Simulation summary

With HSE06@PBE, we obtain for a (010)-oriented surface of ordered In<sub>0.6</sub>Al<sub>0.4</sub>P<sub>0.4</sub>As<sub>0.6</sub> (space group Cm) (t<sub>film</sub> = 4.1 Å) a calculated band gap of 2.5 eV.
With WC, we obtain for Ta<sub>2</sub>WRu (space group P4/mmm) a calculated band gap of 0.0 eV.